Calculated properties

Calculations on TaMoCN (space group P3m1) with RPA@r2SCAN yield a formation energy from the elements of -0.47 eV atom⁻¹.
With PBEsol+DMFT, we obtain for PtAu2Fe4 (space group Cmmm) a maximum long-time d-shell magnetic moment in the paramagnetic phase of 2.301 Bohr magnetons and a largest unscreened (instantaneous) d-shell local moment of 2.620 Bohr magnetons.
With DFT (PBEsol), we obtain for stannite Cu<sub>2</sub>CdSiTe<sub>4</sub> (space group I-42m, No. 121) (-1.2% isotropic strain within the (110) plane) a harmonic average of the effective mass of holes over crystal directions of 0.130 m_e, a strain energy per atom of 2.526 meV/atom and an average in-plane stress (tensile positive) of -1.201 GPa.
Calculations on RbTlZn2P2 (space group P-3m1) with HSE12 yield a calculated bandgap of 1.22 eV.
Calculations on W<sub>4</sub>S<sub>2</sub>Te<sub>3</sub>Se<sub>3</sub> (space group Pm, No. 6) with HISS yield a calculated lowest direct bandgap of 1.601 eV.
With vdW-DF-cx, we obtain for La2Co2PbGe3Si2 (space group Ima2) (remark: doubtful: it includes the strain energy of another functional's geometry) a formation energy from the elements of -0.58 eV atom⁻¹.
Calculations on Sc<sub>5</sub>AgSeS<sub>7</sub> (space group R3m, No. 160) with hybrid DFT (HSE06) yield a formation energy from the elements of -1.88 eV atom⁻¹.
With DFT (PBEsol), we obtain for La3Ni2Sn7 (space group Cmmm) an average volume per atom of 24.0 A^3/atom.